First-principles data

crystal, system, functional, remark, result
one Mo atom on free-standing monolayer 1H-MoS2 with O in place of both S atoms of one column, "where it lands, in a periodic sheet of 81 atoms", HSE06+rVV10 on r2SCAN+rVV10 geometries, -, energy of the highest occupied state referenced to the atom-side vacuum level -5.22 eV; lowest unoccupied level relative to vacuum on the atom side -4.02 eV
one lithium atom on free-standing monolayer 1H-WSe2 with a vacancy of one tungsten and all its six selenium neighbours, "initial adsorption site, periodic layer of 74 atoms per supercell", HSE06+rVV10 on r2SCAN+rVV10 geometries, -, energy of the highest occupied state referenced to the atom-side vacuum level -5.47 eV; lowest unoccupied level relative to vacuum on the atom side -4.85 eV
Ti adatom on suspended single-layer 1H-MoS2 with a single Nb_Mo substitution, "initial adsorption site, periodic layer of 81 atoms per supercell", r2SCAN+rVV10, -, energy of the highest occupied state referenced to the atom-side vacuum level -4.21 eV; lowest unoccupied level relative to vacuum on the atom side -3.78 eV
single Ag atom on freestanding h-BN monolayer with a 21.8° tilt grain boundary of pentagon-heptagon (5-7) pairs containing N-N bonds, "adatom arriving from the upper side, at its relaxed position, 96-atom periodic layer", r2SCAN+rVV10, "the cell has a second, opposite boundary", energy of the highest occupied state referenced to the atom-side vacuum level -4.58 eV; lowest unoccupied level relative to vacuum on the atom side -3.33 eV
one vanadium atom on a suspended hexagonal BN single layer with one boron monovacancy, "initial adsorption site, periodic layer of 71 atoms per supercell", r2SCAN+rVV10, -, energy of the highest occupied state referenced to the atom-side vacuum level -4.15 eV; lowest unoccupied level relative to vacuum on the atom side -3.25 eV
one Ir atom on free-standing monolayer 1H-WS2 with one S vacancy in the upper face, "where it lands from above, in a periodic sheet of 80 atoms", HSE06+rVV10 on r2SCAN+rVV10 geometries, -, energy of the highest occupied state referenced to the atom-side vacuum level -5.91 eV; lowest unoccupied level relative to vacuum on the atom side -4.52 eV
single Mo atom on unsupported monolayer hexagonal BN with one B vacancy at 4% equibiaxial tensile strain, "initial adsorption site, periodic layer of 71 atoms per supercell", HSE06+rVV10 on r2SCAN+rVV10 geometries, -, energy of the highest occupied state referenced to the atom-side vacuum level -5.14 eV; lowest unoccupied level relative to vacuum on the atom side -1.81 eV
one Bi atom on free-standing monolayer h-BN with a single B vacancy, "where it lands, in a periodic sheet of 71 atoms", HSE06+rVV10 on r2SCAN+rVV10 geometries, -, energy of the highest occupied state referenced to the atom-side vacuum level -6.13 eV; lowest unoccupied level relative to vacuum on the atom side -1.33 eV
one Re atom on a free-standing octahedral (1T) HfS2 monolayer missing one S atom from the upper face and a nearest S atom from the lower face, "initial adsorption site, periodic layer of 46 atoms per supercell", r2SCAN+rVV10, the spin state depends on the k-mesh, energy of the highest occupied state referenced to the atom-side vacuum level -5.14 eV; lowest unoccupied level relative to vacuum on the atom side -4.94 eV
"single Ti atom on free-standing monolayer 1H-MoSe2 with a V_MoSe3 vacancy complex (one Mo and three neighbouring Se, cut from the upper face)", "adatom arriving from the upper side, at its relaxed position, 77-atom periodic layer", HSE06+rVV10 on r2SCAN+rVV10 geometries, -, energy of the highest occupied state referenced to the atom-side vacuum level -5.74 eV; lowest unoccupied level relative to vacuum on the atom side -4.72 eV
"one Zn atom on free-standing monolayer h-BN with a 21.8° tilt boundary of pentagons and heptagons, with B-B bonds", "where it lands from above, in a periodic sheet of 96 atoms", HSE06+rVV10 on r2SCAN+rVV10 geometries, "the cell has a second, opposite boundary", energy of the highest occupied state referenced to the atom-side vacuum level -5.78 eV; lowest unoccupied level relative to vacuum on the atom side -2.12 eV
one Fe atom on free-standing monolayer 1H-WS2 with two neighbouring empty S columns, "where it lands, in a periodic sheet of 77 atoms", r2SCAN+rVV10, -, energy of the highest occupied state referenced to the atom-side vacuum level -5.23 eV; lowest unoccupied level relative to vacuum on the atom side -4.73 eV
one Nb atom on free-standing monolayer 1H-MoS2 with two neighbouring empty S columns, "where it lands, in a periodic sheet of 77 atoms", r2SCAN+rVV10, -, energy of the highest occupied state referenced to the atom-side vacuum level -5.31 eV; lowest unoccupied level relative to vacuum on the atom side -4.89 eV
single W atom on freestanding monolayer 1H-MoTe2 with a V_Mo defect, "initial adsorption site, periodic layer of 62 atoms per supercell", r2SCAN+rVV10, -, energy of the highest occupied state referenced to the atom-side vacuum level -4.66 eV; lowest unoccupied level relative to vacuum on the atom side -4.26 eV
single Cu adatom on a free-standing pristine 1T-HfSe2 monolayer, "initial adsorption site, periodic layer of 48 atoms per supercell", HSE06+rVV10 on r2SCAN+rVV10 geometries, the spin state depends on the k-mesh, energy of the highest occupied state referenced to the atom-side vacuum level -5.08 eV; lowest unoccupied level relative to vacuum on the atom side -4.77 eV
"single Mg atom on S-deficient freestanding monolayer GaS, one S atom removed from the top surface", "adatom arriving from the upper side, at its relaxed position, 63-atom periodic layer", r2SCAN+rVV10, -, energy of the highest occupied state referenced to the atom-side vacuum level -5.14 eV; lowest unoccupied level relative to vacuum on the atom side -3.68 eV
"Mn single atom + V_S(top) + V_S(bottom), same column, in free-standing 1H-WS2 monolayer", "initial adsorption site, periodic layer of 79 atoms per supercell", HSE06+rVV10 on r2SCAN+rVV10 geometries, -, energy of the highest occupied state referenced to the atom-side vacuum level -5.58 eV; lowest unoccupied level relative to vacuum on the atom side -3.93 eV
"single K atom on a pristine 2D InSe sheet, one monolayer thick and freestanding", "initial adsorption site, periodic layer of 64 atoms per supercell", r2SCAN+rVV10, the spin state depends on the k-mesh, energy of the highest occupied state referenced to the atom-side vacuum level -3.31 eV; lowest unoccupied level relative to vacuum on the atom side -3.25 eV
"single Ru atom on free-standing monolayer 1H-MoSe2 with a V_MoSe3 vacancy complex (one Mo and three neighbouring Se, cut from the upper face)", "adatom arriving from the upper side, at its relaxed position, 77-atom periodic layer", HSE06+rVV10 on r2SCAN+rVV10 geometries, -, energy of the highest occupied state referenced to the atom-side vacuum level -5.43 eV; lowest unoccupied level relative to vacuum on the atom side -4.59 eV
single Sb atom on freestanding monolayer 1H-WSe2 with a V_W defect, "adatom arriving from the upper side, at its relaxed position, 80-atom periodic layer", HSE06+rVV10 on r2SCAN+rVV10 geometries, -, energy of the highest occupied state referenced to the atom-side vacuum level -4.98 eV; lowest unoccupied level relative to vacuum on the atom side -4.09 eV
single Ru atom on freestanding monolayer 1H-MoS2 with a V_Mo defect, "initial adsorption site, periodic layer of 80 atoms per supercell", r2SCAN+rVV10, -, energy of the highest occupied state referenced to the atom-side vacuum level -5.50 eV; lowest unoccupied level relative to vacuum on the atom side -5.13 eV
one Cd atom on free-standing pristine monolayer 1T-ZrS2, "where it lands, in a periodic sheet of 48 atoms", HSE06+rVV10 on r2SCAN+rVV10 geometries, -, energy of the highest occupied state referenced to the atom-side vacuum level -5.58 eV; lowest unoccupied level relative to vacuum on the atom side -4.94 eV
free-standing pristine monolayer 1H-MoTe2, -, HSE06+rVV10 on r2SCAN+rVV10 geometries, -, vacuum-referenced HOMO energy -5.31 eV; LUMO energy relative to the vacuum level -3.77 eV
lone rhenium atom on a free-standing one-layer 1H-MoS2 membrane with a top-side S vacancy dimer, "adatom arriving from the upper side, at its relaxed position, 79-atom periodic layer", r2SCAN+rVV10, -, energy of the highest occupied state referenced to the atom-side vacuum level -5.40 eV; lowest unoccupied level relative to vacuum on the atom side -4.82 eV
single Li atom on freestanding monolayer 1H-MoSe2 with an O_Se substitutional defect in the upper face, "adatom arriving from the upper side, at its relaxed position, 81-atom periodic layer", r2SCAN+rVV10, the spin state depends on the k-mesh, energy of the highest occupied state referenced to the atom-side vacuum level -3.89 eV; lowest unoccupied level relative to vacuum on the atom side -3.79 eV
"single Bi atom on Se-deficient freestanding monolayer InSe, one Se atom removed from the top surface", "adatom arriving from the upper side, at its relaxed position, 63-atom periodic layer", r2SCAN+rVV10, -, energy of the highest occupied state referenced to the atom-side vacuum level -5.90 eV; lowest unoccupied level relative to vacuum on the atom side -5.38 eV
single Mn adatom on a free-standing pristine 1T-HfS2 monolayer, "initial adsorption site, periodic layer of 48 atoms per supercell", r2SCAN+rVV10, -, energy of the highest occupied state referenced to the atom-side vacuum level -5.09 eV; lowest unoccupied level relative to vacuum on the atom side -4.83 eV
one Zr atom on free-standing monolayer h-BN with a single N vacancy, "where it lands from above, in a periodic sheet of 71 atoms", HSE06+rVV10 on r2SCAN+rVV10 geometries, -, energy of the highest occupied state referenced to the atom-side vacuum level -3.81 eV; lowest unoccupied level relative to vacuum on the atom side -2.66 eV
single Ag atom on freestanding pristine monolayer MoSe2 in the 1H phase, "initial adsorption site, periodic layer of 81 atoms per supercell", r2SCAN+rVV10, -, energy of the highest occupied state referenced to the atom-side vacuum level -4.36 eV; lowest unoccupied level relative to vacuum on the atom side -3.95 eV
one W atom on free-standing monolayer 1H-MoSe2 with one Mo vacancy, "where it lands, in a periodic sheet of 80 atoms", HSE06+rVV10 on r2SCAN+rVV10 geometries, -, energy of the highest occupied state referenced to the atom-side vacuum level -5.80 eV; lowest unoccupied level relative to vacuum on the atom side -3.87 eV
"lone palladium (Pd) atom on free-standing pristine monolayer 1H-WSe2, lattice stretched 2% in both in-plane directions", "initial adsorption site, periodic layer of 81 atoms per supercell", r2SCAN+rVV10, -, energy of the highest occupied state referenced to the atom-side vacuum level -5.27 eV; lowest unoccupied level relative to vacuum on the atom side -3.88 eV
single In adatom on a free-standing pristine 1T-ZrS2 monolayer, "initial adsorption site, periodic layer of 48 atoms per supercell", r2SCAN+rVV10, the spin state depends on the k-mesh, energy of the highest occupied state referenced to the atom-side vacuum level -4.92 eV; lowest unoccupied level relative to vacuum on the atom side -4.84 eV